## reaction Ir(MeCp)(cod)* + O* → Ir(MeCp)* + cyclo[CH(O)CH2CH2CHCHCH2CH2CH]* on Ir(211), cod: 1,5-cyclooctadiene
harmonic transition-state theory on rev-vdW-DF2 results
remark: this method missed its lab check on barriers; an adsorbate's ring lies on the surface, and has nearly left its metal; a much lower path may exist
common logarithm of the rate constant of the forward reaction in s⁻¹ per site, at 200 °C and unit coverages: -18.1
common logarithm of the rate constant of the forward reaction in s⁻¹ per site, at 300 °C and unit coverages: -12.4
common logarithm of the rate constant of the forward reaction in s⁻¹ per site, at 400 °C and unit coverages: -8.3